Formula	Symmetry	Case	Method	Remark	Result
Sb4S3Se3	-	sheet	GGA-PBE	doubtful	longest Sb–neighbour distance in the first coordination sphere 3.225 Å
FeSbO4	Cmmm	+1.2% uniaxial strain along [010]	r2SCAN meta-GGA	-	longest Sb–neighbour distance in the first coordination sphere 2.012 Å; avg. transverse strain ε_T -0.165 %
AgSbS2	Pmmm	-	GGA-PBEsol	-	longest Sb–neighbour distance in the first coordination sphere 2.687 Å
InAlPSb	Pmm2	-2% biaxial strain in the (001) plane	GGA-PBE	-	longest Sb–neighbour distance in the first coordination sphere 2.777 Å; out-of-plane strain ε_⊥ for the (001) orientation 1.979 %
La2Au3Sb (lanthanum gold antimonide)	Pmm2, No. 25	-	GGA-PBE	-	longest Sb–neighbour distance in the first coordination sphere 2.787 Å
NbSb2	C2/m	-3.6% biaxial strain in the (010) plane	r2SCAN meta-GGA	-	longest Sb–neighbour distance in the first coordination sphere 3.015 Å; out-of-plane strain ε_⊥ for the (010) orientation 3.116 %
InGaAsSb	Pmm2, No. 25	-	GGA-PBEsol	-	longest Sb–neighbour distance in the first coordination sphere 2.775 Å
AgSbPCl	Amm2, No. 38	under 3 GPa pressure	PBE+D3(BJ)	-	longest Sb–neighbour distance in the first coordination sphere 3.045 Å; ΔV/V -4.627 %